Computed values

compound, space group, system, method, remark, calculated VBM–CBM gap [eV]
Al₂Bi₂Ga₃Sb₃, "C2, #5", -, HSE06 hybrid DFT, -, 0.50
MgO₆V₂, "C2/m, #12", -1.6% biaxial strain in the (001) plane, DD-r2SCANH, doubtful: this method may have relaxed the cell to another structure than the given one, 5.28
TiCr2, Fd-3m, +3% biaxial strain in the (001) plane, OFR2, -, 0.00
Cl₂IK, "R3̄m, #166", -, HSE06 hybrid DFT, -, 3.36